Calculated properties

Calculations on Ru (Fm-3m, No. 225) ((111) equi-biaxial tensile straining with free Poisson relaxation perpendicular to the plane) with DFT-PBEsol yield an average in-plane true stress at 0.8% biaxial strain of 5.95 GPa and an average in-plane true stress at 2% biaxial strain of 13.9 GPa.
With DFT-PBEsol, we obtain for AlTi (P4/mmm, No. 123) (CuAu-type (L1_0), balanced biaxial tension within (100), zero stress normal to the plane) an average in-plane true stress at 9.6% biaxial strain of 9.02 GPa, an average in-plane true stress at 10% biaxial strain of 9.01 GPa, an average in-plane true stress at 10.5% biaxial strain of 8.85 GPa, an average in-plane true stress at 11% biaxial strain of 8.41 GPa and an average in-plane true stress at 12% biaxial strain of 6.17 GPa.
Calculations on Al3Nb (I4/mmm, No. 139) (D0₂₂, isotropic in-plane tension of (001), free to relax along the normal) with DFT-PBEsol yield an average in-plane true stress at 12% biaxial strain of 22.0 GPa, an average in-plane true stress at 13.3% biaxial strain of 22.3 GPa, an average in-plane true stress at 14% biaxial strain of 22.3 GPa, an average in-plane true stress at 15% biaxial strain of 21.7 GPa and an average in-plane true stress at 16% biaxial strain of 20.9 GPa.